Computed values

* Ru6YP4 (space group P-6m2, hexagonal), Ru_P (q = 0) (9-fold site), 33-atom host supercell: HSE06 (remark: doubtful: the average over energy may be far from the value at the Fermi level itself, and can even change the other way) density of states within about 0.4 eV of the Fermi level 0.306 states/eV per atom
* CsNaCd2Sb2 (space group P-3m1), Ge substituting for Sb, 1 in 8: MN15-L density of states within about 0.4 eV of the Fermi level 0.282 states/eV per atom
* Al3Cu7Ca2 (space group P2/m, monoclinic), Si_Al (next to 2 Al and 6 Cu), substitution level 1/6: PBEsol density of states within about 0.4 eV of the Fermi level 0.426 states/eV per atom
* WTaSe2Te2 (space group P3m1, trigonal), Cl_Se (site 2 of 4), substitution level 1/12: HSE06 density of states within about 0.4 eV of the Fermi level 0.313 states/eV per atom